Calculated properties

Q: What does HISS give for a S<sub>O</sub> center in low quartz (silicon dioxide) (N↑ − N↓ equivalent to 0 μB at q = +2 and 1 μB at q = +1) (remark: it has rearranged away from the named sites; the same atoms are lower as another defect; a lower electronic state was found; such values missed their lab check)?
A: The vertical emission energy if radiative (electron capture at charge +2) is 4.33 eV and the vertical photoionization energy (hole release from charge +2) is 4.65 eV.